monoclinic Na3Mg2IrO6 (C2/m, #12) by r2SCAN → me* along a 1.6 m_0, electron effective mass along b 2.3 m_0
monoclinic TlPbGeTe3 (P21/m, #11) by r²SCAN+rVV10 → per-atom electron population of the occupied Ge(4s) states 1.7, normalized first moment of the occupied Ge 4s projected density of states about EF -8.38 eV, per-atom electron population of the occupied Ge(4p) states 2.3, per-atom electron population of the occupied Te(5s) states 1.8, normalized first moment of the occupied Te 5s projected density of states about EF -11.02 eV, per-atom electron population of the occupied Te(5p) states 4.2
hexagonal Sc4GaC2As (P-6m2, #187) by r2SCAN (remark: metallic, and in good metals electrons carry most of the heat) → B/G ratio 1.55, longitudinal elastic wave velocity (vl) 6.68 km s⁻¹, transverse acoustic velocity 3.93 km s⁻¹, Debye-averaged speed of sound 4.36 km s⁻¹, ΘD 507 K, κL,min 1.2 W m-1 K-1
RbUCl5 (C2/c) by r²SCAN+U → enthalpy of formation -2.2 eV per atom
monoclinic Ti2O(PO4)2·H2O (P21, #4) by r2SCAN → DOS effective mass md* of the conduction band 16 m_0, effective density of states at the conduction band edge at 300 K 1.5e+21 cm^-3, energy offset of the second conduction band from the first 0.00 eV, mh* 3.7 m_0, hole density-of-states effective mass 7.6 m_0, hole effective density of states (Nv) at 300 K 5.2e+20 cm^-3
Ni2PdPt9 (P4/mmm) by r2SCAN → enthalpy of formation -0.1 eV per atom
monoclinic FrAm2Cl8 (C2/m, #12) by HSE06 → calculated electronic band gap 0.0 eV
monoclinic CaNiSi2O6 (C2/c, #15) by r²SCAN+U → avg. Bader vol. (Ca) 11.6 Å³, avg. Bader vol. (Ni) 8.7 Å³, avg. Bader vol. (Si) 2.8 Å³, avg. Bader vol. (O) 13.9 Å³
orthorhombic La2InTe (Pmmm, #47) by r²SCAN+rVV10 → interband imaginary permittivity ε″ at 3 eV 6.3, interband imaginary permittivity ε″ at 5 eV 6.5
rhombohedral LiAgMn2Cl6 (R3, #146) by r²SCAN+U → minimum manganese–chlorine bond distance d_min 2.52 Å, minimum lithium–chlorine bond distance d_min 2.54 Å, minimum silver–chlorine bond distance d_min 2.60 Å
tetragonal LaNiRuGa2 (I-4m2, #119) by r2SCAN (remark: metallic, and in good metals electrons carry most of the heat) → B/G ratio 2.38, longitudinal elastic wave velocity (vl) 4.51 km s⁻¹, transverse acoustic velocity 2.34 km s⁻¹, Debye-averaged speed of sound 2.62 km s⁻¹, ΘD 297 K, κL,min 0.74 W m-1 K-1
Ti2CrAg (P4/mmm) by r2SCAN → minimum titanium–chromium bond distance d_min 2.66 Å, minimum titanium–silver bond distance d_min 2.92 Å
HfVCl6 (P-31c) by r²SCAN+U+rVV10 → magnitude of CQ(V) 0.325 MHz, highest nuclear quadrupole resonance frequency of vanadium 0.070 MHz, electric field gradient (EFG) Vzz at chlorine nuclei -6.73 ×10²¹ V/m², ηQ(Cl) 0.35, magnitude of CQ(Cl) 13.3 MHz, highest nuclear quadrupole resonance frequency of chlorine 6.79 MHz
LaSiAs3 (Pbca) by r2SCAN → lanthanum 5d density of states at the Fermi energy per eV per lanthanum atom 0.098, lanthanum 4f density of states at the Fermi energy per eV per lanthanum atom 0.067, silicon 3p density of states at the Fermi energy per eV per silicon atom 0.020, arsenic 4s density of states at the Fermi energy per eV per arsenic atom 0.011, arsenic 4p density of states at the Fermi energy per eV per arsenic atom 0.34
hexagonal PtZn2Ga (P63/mmc, #194) by r2SCAN (remark: metallic, and in good metals electrons carry most of the heat) → electronic thermal conductivity LσT at 300 K (Wiedemann–Franz) 58 W m-1 K-1, B/G ratio 2.82, longitudinal elastic wave velocity (vl) 4.34 km s⁻¹, transverse acoustic velocity 2.13 km s⁻¹, Debye-averaged speed of sound 2.39 km s⁻¹, ΘD 284 K, κL,min 0.76 W m-1 K-1
monoclinic SrAg2RuF8 (P2/m, #10) by r²SCAN shifted to the HSE06 gap → zero-frequency electronic refractive index 1.78, optical dielectric constant 3.18, optical constant n at 589 nm 1.99, double refraction at long wavelengths 0.204, optical birefringence at 589 nm 0.476, direct absorption onset at α = 1 μm⁻¹ 2.30 eV
tetragonal Pd12Pt3In (P4/mmm, #123) by r2SCAN → avg. Bader vol. (Pd) 14.9 Å³, avg. Bader vol. (Pt) 17.0 Å³, avg. Bader vol. (In) 14.2 Å³
orthorhombic zinc orthoarsenite (Pbam, #55) by r2SCAN → r²SCAN bandgap excluding SOC 3.90 eV
monoclinic MgAg3ZnGa (P21/m, #11) by r2SCAN → average Bader charge of Mg 1.53 e, average Bader charge of Ag -0.54 e, average Bader charge of Zn 0.20 e, average Bader charge of Ga -0.11 e
monoclinic TeOF2 (P21, #4) by r2SCAN → bulk modulus B 21 GPa
RuRh2In4 (I4/mmm), 99Ru Mössbauer spectrum by r2SCAN → Ru Mössbauer shift δ (w.r.t. Ru metal) -0.72 mm/s, ruthenium nuclear quadrupole coupling e²Qq -0.25 mm/s, electric field gradient (EFG) Vzz at ruthenium nuclei -3.19 ×10²¹ V/m², ηQ(Ru) 0.00
monoclinic Ca3Co3(AsO4)4 (P21/c, #14) by r²SCAN+U shifted to the HSE06 gap → RI at 589 nm (almost normal to the bc plane) 1.77, refractive index along the b axis at 589 nm 1.79, refractive index at 589 nm at 6° to the c axis 1.80
hexagonal La3RuBi (P63/mmc, #194) by r²SCAN+rVV10 → interband imaginary permittivity ε″ at 3 eV 19, interband imaginary permittivity ε″ at 5 eV 8.1
monoclinic Ni2VTeSe2 (P21/m, #11) by HSE06 → calculated electronic band gap 0.0 eV